First-principles data

MgCd₂ZnO₄ in Imma was studied in r2SCAN+rVV10, where its shear modulus equals 68 GPa and its Young's modulus equals 179 GPa. Within the study of adsorption in HSE06+D4 (starting from r2SCAN's structures), a (0 1 0)-oriented surface of La₂O₂(O₂) in C2/m (slab: large) is found to have an adsorption energy of OH by HSE06+D4 of 0.57 eV. Within r2SCAN+rVV10, Sc₂Ti₂O₇ in C2/m is found to have a bulk modulus of 147 GPa. V_Si× in Ca₄SiN₄ in P2₁/c (under silicon-rich conditions) was studied in r²SCAN, where its defect formation energy equals 7.7 eV. Within r2SCAN+U, Ni3(BO3)2 in Pnnm is found to have a bulk modulus of 168 GPa. LiV₈O₁₄ in Pm was studied in r²SCAN, where its volume equals 10 Å³/atom. Within HSE06 with spin-orbit coupling, AgAsSe2 in R-3m is found to have an excess of the least direct gap over the band gap by HSE06 with spin-orbit coupling of 0.85 eV and a narrowing of HSE06's band gap by spin-orbit coupling of 0.01 eV. Within r2SCAN+rVV10, Mg2HgCdS4 in Pc is found to have a bulk modulus of 61 GPa. Ti₄VSi₃ in I4/mcm was studied in r2SCAN+rVV10, where its net moment equals 0.0 μB/atom. Ca2Pt3O8 in R-3m was studied in HSE06, where its calculated band gap equals 2.9 eV. Sc₄AgAlSi₄ in P4/m was studied in r²SCAN, where its net moment equals 0.0 μB/atom. Within r²SCAN, Ba₆Mg₇F₂₆ in Immm is found to have an energy of formation of -4.0 eV/atom. Within r2SCAN+U+rVV10, LaNi₂AsO₆(-1 1 1) surface in P1 is found to have a surface energy of 1.2 J/m2. Within r2SCAN+rVV10, ZnXe₇I₈F₅₆(2 0 -1) surface in C2/m is found to have a surface energy of 0.2 J/m2. Within HSE06, Ca7MgTi8O24 in I-4m2 is found to have a volume of 11 Å³/atom. HfVGe in I4/mmm was studied in r²SCAN, where its largest atomic moment equals 1.17 μB, its magnetisation equals 0.00 T, its size of the spin polarisation at Fermi level equals 0.00 % and its lead of parallel spins over the best other order equals -33 meV per magnetic atom.